Y3InTe6 (R3m) by BLYP (remark: doubtful: it includes the strain energy of another functional's geometry) -> formation energy per atom -1.16 eV per atom
scandium gallium fluoride Sc$_2$GaF$_9$ (P$\bar{3}$m1), -3.6% uniaxial strain along [0001], other dimensions held by DFT-HSE06 (remark: doubtful: two programs disagree under PBEsol) -> E$_{strain}$ 9.704 meV per atom